Formula	System	Functional	Remark	ΔE‡ relative to the adsorbed reactants [eV]	Saddle-point energy relative to the reactant asymptote [eV]	E(TS) − E(adsorbed products) [eV]	Largest energy rise from any state to any later state along the reaction coordinate, including product desorption [eV]
SiO2(101) (α-cristobalite, 4.9 single silanols/nm²)	reaction O-Si(NCO)3* + NH3 → O-Si(NCO)2(NH2)* + HNCO (co-reactant's ligand exchange; following O-H* + Si(NCO)4 → O-Si(NCO)3* + HNCO; the grafted Si is bonded to one O of the surface), 1.63 nm² supercell	r2SCAN+rVV10	this method missed its lab check on barriers; other bonds change too; the reference surface relaxed to a lower form	1.02	0.27	0.58	1.12